Simulation summary

formula; case; functional; remark; result
O(2×2)/Ru(0001) surface with hcp-site O at 1/4 ML coverage; "surface Ru atom (bonded to 9 Ru, and to F of the adsorbate; 1.2 Å below the adsorbate-free surface's top heavy atom) beside reacted CF2 (split into CF (on Ru) and F (on Ru)), 0.99 nm⁻² coverage"; RPBE ΔSCF on r2SCAN+rVV10 geometries; "its lab check passed, but had no case like this; other products may be lower"; "Ru 3d5/2 binding energy (referenced to the Fermi level, calibrated to one measured line) 279.78 eV; E_B(Ru 3d5/2) − E_B(substrate Ru 3d5/2) -0.22 eV"
pristine RuAl(110); "surface Ru atom (bonded to 6 Al and 4 Ru, and to Mo of the adsorbate; level with the adsorbate-free surface's top heavy atom) beside reacted MoOCl4 (split into Cl3MoO (on Al and Ru) and Cl (on Al and Ru)), 1.00 nm⁻² coverage"; r2SCAN ΔSCF on r2SCAN+rVV10 geometries; "its lab check passed, but had no case like this; its calibration, in a metal, may not carry over; other products may be lower"; Ru 3d5/2 binding energy (referenced to the Fermi level, calibrated to one measured line) 279.27 eV
Mo(110)-(2×1) with 0.5 ML of O in threefold hollow sites; Ru atom (bonded to 7 C) of intact adsorbed tricarbonyl(1,3-cyclohexadiene)ruthenium, 0.89 nm⁻² coverage; r2SCAN ΔSCF on r2SCAN+rVV10 geometries; "its lab check passed, but had no case like this; its calibration, in a metal, may not carry over; at best metastable, as a reacted form is lower; less sure for a transition metal in a compound"; Ru 3d5/2 binding energy (referenced to the Fermi level, calibrated to one measured line) 280.70 eV